According to DD-RSH-CAM, interstitial Ti in GaAlSb2 in P-4m2 (an ordered alloy) has a shortest Ti–Ga separation, defect charge +2 of 2.79 Å and a shortest Ti–Ga separation, defect charge +1 of 2.73 Å.